germanium, vanadium at an interstitial site, at the measured lattice, charge +1, spin 2, about Td symmetry, nucleus: Ge with 4 Ge at 2.43 to 2.51 Å and 1 V at 2.57 Å, 2.57 Å from the atom with the most spin, mean of 4 alike by HSE06 (remark: a mean over unlike nuclei or directions; the isotropic part lacks core polarization) => isotropic ⁷³Ge hyperfine constant 4.55 MHz, anisotropic ⁷³Ge hyperfine coupling constant b (A∥ = a + 2b) 0.19 MHz